First-principles data

(Al,Si):Hf0.5Zr0.5O2, tetragonal P42/nmc, 6.25% Al plus 3.12% Si cation-site substitution with compensating vacancies on 1.56% of O sites, zero stress, one Zr15Hf14Al2SiO63 special quasirandom structure (SQS) by HSE06 (remark: not checked against measurements; the tetragonal cell is distorted, and is tetragonal only on average) → calculated band gap (counting any defect levels) 5.67 eV
Ru in P63/mmc, (30-34) surface, unreconstructed, terrace ending in a close pair of planes, vicinal to (10-11), lowest-energy edge termination in PBEsol, whose least coordinated atom is Ru with 7 neighbours by LDA on rescaled PBEsol geometries (remark: not checked against measurements) → surface energy 3.65 J/m2
substitutional N at the O site in a-InGaZnO with In:Ga:Zn = 2:1:1, O site originally coordinated by Zn (1.94 Å) and three In (2.12, 2.14 and 2.19 Å) by HSE06 (remark: a learned potential made the glass; not checked against measurements, and a related check on crystals missed; one site in one model) → transition level above valence band (+1/-1) 1.43 eV
bilayer of GaSe-type Ga2SSe (Se-Ga-Ga-S from the bottom) on H-MoTe2 in AbA AbbA stacking, stacking notation starts at the bottom, capitals mark anions, common in-plane lattice imposed on the layers by optB86b-vdW (remark: not checked against measurements; sensitive to the choice of valence shells) → energy relative to AbA BccB stacking 74.61 meV per unit cell, interlayer spacing between the facing atomic planes 3.977 Å
Sr3Al2Ge2 in No. 71, r2SCAN-optimized geometry with lattice parameters a < b < c by r²SCAN → ballistic conductance per area (across the (001) plane) 0.0454 ×10¹⁵ S/m², ballistic conductance per area (across the (100) plane) 0.232 ×10¹⁵ S/m², ballistic conductance per area (across the (010) plane) 0.176 ×10¹⁵ S/m², ballistic conductance per area (across the (110) plane) 0.223 ×10¹⁵ S/m², ballistic conductance per area (across the (101) plane) 0.227 ×10¹⁵ S/m², ballistic conductance per area (across the (011) plane) 0.172 ×10¹⁵ S/m²
Ta in Im-3m, free-standing 1.17 nm thick (110) film, 5 atomic layers, with 6.5 Cl atoms/nm² adsorbed in an ordered layer on the top face, 300 K, current along [001] by r²SCAN (remark: not checked against measurements) → ballistic conductance per width 20.8 G₀/nm, ballistic conductance per cross-sectional area 1.38 ×10¹⁵ S/m², ratio to the bulk's ballistic conductance per area 0.784, ratio to the bulk's conductivity (at the same constant relaxation time) 0.666, ratio to the clean film's ballistic conductance (along the same crystal direction) 0.894
neutral Re atom interacting with a neutral Bi atom in vacuum, spin-polarized (unrestricted), lowest state found by scalar-relativistic CCSD(T) (remark: less sure, as one determinant describes the pair poorly; unlike r2SCAN's) → net number of unpaired spins (0.45 Å apart) 2
surface-bound SiH3Cl on silicon-terminated tetragonal WSi2(112) by RPBE//rev-vdW-DF2 (remark: the same calculation in rev-vdW-DF2 missed its lab check) → adsorption energy (negative if bound) 0.14 eV, formation energy (against SiH4(g), HCl(g) and H2(g)) -0.54 eV
a single Al adatom on Mo(110) by r2SCAN+rVV10 → distance to the nearest Mo atom (at its lowest site) 2.55 Å, height above the clean surface's outermost atom (at its lowest site) 1.93 Å, Bader charge (at its lowest site) 0.57 e, magnitude of its Hirshfeld spin moment (at its lowest site) 0.00 μB
H/HfSi(210) (atomic adlayer, Si-terminated substrate, b < c < a), 1.07 nm² of surface per periodic cell by optB88-vdW//rev-vdW-DF2 (remark: not checked against measurements) → mean formation energy per adsorbate (16.8 per nm², against H2(g)) -0.10 eV, mean formation energy per adsorbate (20.6 per nm², against H2(g)) -0.04 eV
monoclinic zirconia in No. 14, diffusion of interstitial B, path: the lowest for long-range travel along one line, charge +3 by GGA-PBEsol (remark: a rival form or path lies close; not checked against measurements) → lowest principal value of the saddle's elastic dipole less the ground state's orientation average (positive if it expands the crystal) -12.1 eV, middle principal value of the saddle's elastic dipole less the ground state's orientation average (positive if it expands the crystal) -5.4 eV, highest principal value of the saddle's elastic dipole less the ground state's orientation average (positive if it expands the crystal) 4.4 eV
gaseous Htriaz, name: 1,3-diisopropyltriazene by ωB97M-V//ωB97X-D3(BJ) (remark: more diffuse functions might bind the anion more; the ion is at best metastable) → N 2p share of the extra electron's orbital in the relaxed anion 85 %, C 2p share of the extra electron's orbital in the relaxed anion 4 %, share of the extra electron's orbital in the relaxed anion that lies outside the free atoms' occupied shells 5 %, root-mean-square radius of the extra electron's orbital in the relaxed anion 1.8 Å
C in Fd-3m, Sn on C's site next to interstitial H, charge +1, atom: C with 1 H at 1.03 Å, 3 C at 1.55 Å and 1 Sn at 1.95 Å, 1.0 Å from the defect by HSE06 ΔSCF on r2SCAN geometries (remark: such values missed their lab check; it made C-H's shift too negative) → core-level C 1s binding-energy shift (relative to the perfect crystal) 0.57 eV
3-layer stack of BN in Ab Ca Ac stacking, sites labeled bottom to top, uppercase for anions and lowercase for cations by optB86b-vdW (remark: not checked against measurements) → lattice constant (fixed at the lone layer's) 2.510 Å, interlayer binding energy (per interface) 24.90 meV/Å², electrostatic potential step (vacuum above minus below) -143.3 mV, out-of-plane 2D polarization (positive upward) -1.269 pC/m
Te-doped Ge (Fd-3m, 3.12 at.% substitutional Te, 1.4×10²¹ cm⁻³), regularly spaced neutral dopants, constrained to the pristine r2SCAN cell, no SO coupling, CBM assigned to the L point by TASK on r2SCAN geometries (remark: not checked against measurements) → Fermi level above the conduction band edge (undoped host with as many electrons in rigid bands) 0.725 eV, density of states at the Fermi level (undoped host with as many electrons in rigid bands) 1.1e+22 per eV per cm³
zinc-blende ZnS in No. 216, P substituting for S, lowest-energy configuration for each charge state by HSE06 (remark: not checked against measurements) → transition level above valence band (+1/0) 0.65 eV, pressure coefficient of the transition level's height above the valence band (+1/0) -94 meV/GPa, pressure coefficient of the transition level's depth below the conduction band (+1/0) 157 meV/GPa
the aqueous oxidation of the Si-Si bond of SiH(SiH3)F-SiH3 (a cluster model of silicon) by HO2⁻, 3 further explicit waters, etchant at 1 mol/L, multistep oxidation by ωB97M-V/SMD//B3LYP-D4 (remark: this method missed its lab check; rough, as its top isn't a saddle) → Gibbs energy barrier at 25 °C (largest rise from the reactants or any minimum reached first, even off the path) 35.8 kJ/mol, log10 of the Eyring rate per bond in s⁻¹ (25 °C, 1 mol/L of etchant) 6.5, log10 of the second-order Eyring rate constant per bond in L mol⁻¹ s⁻¹ (25 °C, dilute limit) 9.4
gas-phase dissociative electron attachment e⁻ + InMeBr2 → InBr2⁻ + CH3 by B2GP-PLYP-D3(BJ)//ωB97X-D3(BJ) (remark: not checked against measurements) → thermochemical threshold energy at 0 K -0.80 eV
a-InGaO (In:Ga = 1:1), O atom (bonded to 3 In; 2.89 Å from the defect) at interstitial H (charge -1; as a hydroxyl; nearest metals Ga at 2.5 Å, In at 2.6 Å, Ga at 2.8 Å, In at 3.2 Å and In at 3.3 Å) by LAK on r2SCAN geometries (remark: such values missed their lab check; a learned potential made the glass; metals trap two of the electrons, and in HSE06 such forms are almost never as stable as charge +1) → quadrupole coupling C_Q of ¹⁷O 4.31 MHz
an isolated pair of neutral Sb and Au atoms, lowest electronic state found, relative to the separate atoms by scalar-relativistic PBE0 (remark: not checked against measurements) → interaction energy (1.5 Å apart) 35.60 eV, interaction energy (1.6 Å apart) 21.92 eV, interaction energy (1.8 Å apart) 7.174 eV, interaction energy (2 Å apart) 0.988 eV, interaction energy (2.2 Å apart) -1.434 eV, interaction energy (2.4 Å apart) -2.189 eV
YBi2Cu2O4Se2 in No. 139, r2SCAN-relaxed structure by r²SCAN → product ρλ of resistivity and mean free path (constant mean free path, along a) 32.5 ×10⁻¹⁶ Ω m², product ρλ of resistivity and mean free path (constant mean free path, along c) 1290 ×10⁻¹⁶ Ω m², product ρλ of resistivity and mean free path (constant mean free path, from the conductivity's mean over directions) 48.1 ×10⁻¹⁶ Ω m²
amorphous InGaZnO4, O atom (neighbours Zn at 1.97 Å (which has 4 O), Zn at 1.98 Å (4 O), In at 2.09 Å (5 O), Zn at 2.27 Å (4 O); 2.37 Å from the defect) at an O vacancy (charge 0; the missing O was bonded to 1 In and 3 Zn; nearest metals Zn at 1.7 Å, Zn at 1.9 Å, In at 2.0 Å, Zn at 2.5 Å and Ga at 3.5 Å), broadening of 1 eV, energy axis shifted so the ZnO peak matches experiment by r2SCAN with half a core hole (remark: such values missed their lab check; a learned potential made the glass; it may ionize in a larger cell) → peak energy of the O K-edge absorption (5th of 5 peaks) 542.0 eV
gas-phase ionizing electron–CrI3 collision yielding I + CrI2⁺ + 2e with the ion in a rearranged structure by PBE0-D3(BJ)//ωB97X-D3(BJ) (remark: not checked against measurements; includes a large, rough spin-orbit shift) → thermochemical threshold energy at 0 K 10.45 eV
amorphous SiO2 with 4.1 OH per nm², N atom (in C16H41HfN4; bonded to 2 C and Hf; N-C 1.46 Å, N-Hf 2.01 Å) of reacted Hf(NEt2)4 (turned into C16H41HfN4 (with H from the slab, on O)), coverage 0.34 per nm² by r2SCAN on r2SCAN+rVV10 geometries (remark: one small patch, and a learned potential made the glass; the surface is metastable, as it has a lower form; other products may be lower) → Bader charge of N (ground state) -1.30 e, Bader charge of N (with the core hole, counting its charge) -1.20 e, adsorbate's gain of Bader electrons with the core hole (which overstates the charge transfer) 0.07